Simulation summary

Crystal  Space group  System  Theory  Result
niobium(III) nitride  Amm2, #38  at a (10-10) biaxial strain of -1.2%  DFT-PBE  density of states within about 0.4 eV of the Fermi level 0.135 states/eV per atom
ScInAl2Zn2O8  Pm, #6  -  DFT-PBE  mean distance from In to its 6 nearest neighbours 2.202 Å; mean distance from Sc to its 6 nearest neighbours 2.147 Å